CuZn2P2O8 (P-1), (001)-oriented surface, 6.1-Å-thick slab
functional: vdW-DF-C09
E_vac − E_VBM: 7.2 eV

Cs2KIrH6 (Fm-3m), (110)-oriented surface, 6.2-Å-thick slab
functional: LDA
E_vac − E_VBM: 3.3 eV

Al4N3P (P3m1), (11-20)-oriented surface, 8.2-Å-thick slab
functional: optB88-vdW
E_vac − E_VBM: 4.7 eV

MgCd2Te3 (Cc), (010)-oriented surface, 6.9-Å-thick slab
functional: HSE06
E_vac − E_VBM: 5.9 eV

AlCl3, Sn-on-Al substitution in a sheet, on 1 of 8 sublattice sites
functional: LDA
E_vac − E_VBM: 6.1 eV

MgCd4Se5, slab model of the (010) surface, slab thickness ca. 9 Å, Miller indices {110} in the underlying cubic lattice, Te substitution at the outermost Se positions
functional: PBEsol
E_vac − E_VBM: 5.3 eV

YAgAl4Ge2 (R-3m), (11-20)-oriented surface, 6.3-Å-thick slab
functional: HISS
E_vac − E_VBM: 4.2 eV

BaN6 (P21/m), (010) surface, 10.8 Å film
functional: rev-vdW-DF2
E_vac − E_VBM: 5.4 eV

Cd5ZnSe6 (P31m), (10-10)-oriented surface, 19.1-Å-thick slab
functional: PBEsol
E_vac − E_VBM: 5.7 eV

In3Al2NP4 (Cm), (010)-oriented surface, 5.9-Å-thick slab
functional: r2SCAN+rVV10
E_vac − E_VBM: 5.6 eV

AgBSe2 (I-42d), (110)-oriented surface, 10.0-Å-thick slab
functional: vdW-DF-C09
E_vac − E_VBM: 5.5 eV

YZnPS, two-dimensional structure
functional: LDA
E_vac − E_VBM: 6.3 eV

RbLiSnCl6 (P312), (11-20) surface, 9.7 Å film
functional: HSE12
E_vac − E_VBM: 7.8 eV

Ba3NF3 (P21/m), (010)-oriented surface, 6.0-Å-thick slab
functional: HISS
E_vac − E_VBM: 3.6 eV

In5P2As3 (I-4m2), (100)-oriented surface, 4.2-Å-thick slab
functional: r2SCAN+D4
E_vac − E_VBM: 5.3 eV

InCrO2 (R-3m), (11-20)-oriented surface, 9.0-Å-thick slab
functional: MVS
E_vac − E_VBM: 3.9 eV

scheelite LuPO4, (001)-oriented surface, 8.2-Å-thick slab
functional: r2SCAN+rVV10
E_vac − E_VBM: 7.6 eV

SnSiGe2 (P-3m1), (10-10) surface, 14.3 Å film, hydrogen-capped
functional: SOGGA
E_vac − E_VBM: 4.2 eV

YSc2In2N5 (I4/mmm), (110) surface, 7.0 Å film
functional: vdW-DF3-opt2
E_vac − E_VBM: 4.1 eV

TeSe2 (R-3m), two-dimensional structure, 2-layer-thick film
functional: rVV10
E_vac − E_VBM: 5.7 eV

Y2LuScO6 (P-6m2), (11-20) surface, 5.4 Å film
functional: HSE06
E_vac − E_VBM: 5.3 eV

AgZnPO4 (I-4), (100) surface, 5.1 Å film
functional: PBEsol
E_vac − E_VBM: 6.8 eV

Ca2WO5 (C2), (001)-oriented surface, 16.1-Å-thick slab
functional: BLYP
E_vac − E_VBM: 4.9 eV

Rb2MgCl2Br2 (I4/mmm), (001)-oriented surface, 8.4-Å-thick slab
functional: SCAN
E_vac − E_VBM: 6.4 eV